Computed values

When the N_S defect (site 5 of 8) in trigonal ordered Mg₀.₃₇₅Zn₀.₆₂₅S (P3m1) (1 out of 24) is calculated with r²SCAN+D3(BJ) (remark: doubtful: it includes the strain energy of another functional's geometry), the energy of substitution is 3.66 eV.

We ran SCAN on the Sb_Zn defect (site 2 of 2) in tetragonal Cd₂Hg₃Zn₃Te₈ (P4̄) (1 out of 6) (remark: doubtful: it includes the strain energy of another functional's geometry) and found that its energy of substitution is 2.21 eV.

We ran SevenNet-l3i5 (machine-learned potential) on the Zr_Nb defect in trigonal niobium monosulfide (NbS) (P3̄m1) (1 out of 18) and found that its energy of substitution is -1.16 eV.

We ran HSE06 on the Sn_In defect in monoclinic Mg₂La₃In (C2/m) (1 out of 4) and found that its energy of substitution is -0.60 eV.

When Cu substituting for Ru in RuO2 (Pa-3) (1 in 8) is calculated with r²SCAN+SOC, the energy of substitution is 2.05 eV.

We ran MACE-MPA-0 (machine-learned potential) on the Ti_Nb defect in monoclinic LaNb₂Fe₉ (C2/m) (1 out of 6) and found that its energy of substitution is -0.39 eV.

We ran MACE-MPA-0 (machine-learned potential) on the N_B defect (4-fold site) in orthorhombic magnesium tetraboride (MgB₄) (Pnma) (1 out of 32) and found that its energy of substitution is 0.00 eV.

When the As_Sb defect (4-fold site) in tetragonal Y₂Ni₄GeSb₃ (P4̄m2) (1 out of 12) is calculated with PET-MAD-S 1.6 (machine-learned potential), the energy of substitution is -0.67 eV.

We ran r²SCAN+D3(BJ) on the Bi_Hf defect in trigonal HfZrTiTe₆ (P3m1) (1 out of 4) and found that its energy of substitution is 3.24 eV.

When the Se_Zn defect in chalcopyrite zinc germanium arsenide (1 out of 16) is calculated with LDA (remark: doubtful: it includes the strain energy of another functional's geometry), the energy of substitution is 2.08 eV.

When the Ga_Al defect (next to 6 Al and 6 Nb) in tetragonal Nb₃Al₅ (P4/mmm) (1 out of 20) is calculated with r²SCAN-L (remark: doubtful: it includes the strain energy of another functional's geometry), the energy of substitution is 0.23 eV.

When the Mn_Mg defect in tetragonal CaMg₂Y₃ (P4/mmm) (1 out of 8) is calculated with PBEsol, the energy of substitution is 0.88 eV.

When the Sc_Nb defect in tetragonal NbVGe₂Sb₂ (P4mm) (1 out of 4) is calculated with PBEsol, the energy of substitution is -0.56 eV.

When the F_O defect (4-fold site) in triclinic Na₄MoN₂O₂ (P1̄) (1 out of 8) is calculated with r2SCAN, the energy of substitution is 0.32 eV.

When the Cs_K defect in monoclinic KCNSe (P2₁/c) (1 out of 8) is calculated with r2SCAN (remark: doubtful: the cell isn't fully relaxed), the energy of substitution is -0.08 eV.

When the La_Ba defect in rhombohedral barium disilicide (BaSi₂) (R3̄m) (1 out of 8) is calculated with PBEsol+D3(BJ) (remark: doubtful: it includes the strain energy of another functional's geometry), the energy of substitution is -0.39 eV.

We ran PBEsol on the N_O defect (site 1 of 4) in orthorhombic strontium stannate (SrSnO₃) (C222₁) (1 out of 24) and found that its energy of substitution is 5.16 eV.

We ran PBEsol on the Al_Zn defect (site 4 of 4) in triclinic Hg₂Zn₄STe₅ (P1) (1 out of 12) and found that its energy of substitution is 0.42 eV.

We ran r²SCAN+SOC on the Se_S defect in rhombohedral La₈P₃NS₃ (R3̄m) (1 out of 6) (remark: doubtful: it includes the strain energy of another functional's geometry) and found that its energy of substitution is 0.43 eV.

When the Rh_Ti defect in tetragonal Sn₂TiO₄ (P4₂/mbc) (1 out of 4) is calculated with mBEEF (remark: doubtful: it includes the strain energy of another functional's geometry), the energy of substitution is 6.83 eV.

We ran r2SCAN on the Ni_Si defect in monoclinic Si₂CN₄ (Pc) (1 out of 8) and found that its energy of substitution is 6.50 eV.

When the Au_Mo defect in rhombohedral MoAl₅ (R3̄c) (1 out of 8) is calculated with rev-vdW-DF2 (remark: doubtful: it includes the strain energy of another functional's geometry), the energy of substitution is 1.85 eV.

We ran r2SCAN on the Sn_Al defect (site 1 of 2) in orthorhombic In₂GaAl₃Sb₆ (Pmm2) (1 out of 6) (remark: doubtful) and found that its energy of substitution is 1.09 eV.

When the Mg_Mn defect (site 1 of 2) in rhombohedral BiInMn₂O₆ (R3) (1 out of 8) is calculated with PBEsol, the energy of substitution is -2.52 eV.

When the Cr_Ru defect in CsCl-type ruthenium monosilicide (Pm3̄m) (1 out of 16) is calculated with PBEsol, the energy of substitution is 1.00 eV.

We ran optB88-vdW on Ir substituting for Bi (site 2 of 2) in GeBi4Te7 (P-3m1) (1 in 12) and found that its energy of substitution is 1.25 eV.

When Ge substituting for Al in ScIn2AlN4 (R3m) (1 in 4) is calculated with r2SCAN, the energy of substitution is 4.16 eV.

When the Co_Ni defect in hexagonal FeNiAs (P6̄2m) (1 out of 9) is calculated with MACE-MPA-0 (machine-learned potential) (remark: not the ground state), the energy of substitution is -0.02 eV.

We ran r2SCAN on Re substituting for Si in Ti5Si3 (P63/mcm) (1 in 12) and found that its energy of substitution is 2.44 eV.

When the Sn_Ge defect in hexagonal Ca₂Cu₃Ge (P6₃/mmc) (1 out of 6) is calculated with PET-MAD-S 1.6 (machine-learned potential), the energy of substitution is 0.19 eV.

When Ag substituting for Pt in Sr6RhPt (P-31c) (1 in 4) is calculated with HSE06, the energy of substitution is 1.68 eV.

We ran SevenNet-0 (machine-learned potential) on the Ag_Au defect in tetragonal Ni₂AuIn (P4/mmm) (1 out of 8) (remark: doubtful: it relaxed to a cell whose proportions differ from the given one's by over 8%) and found that its energy of substitution is 0.35 eV.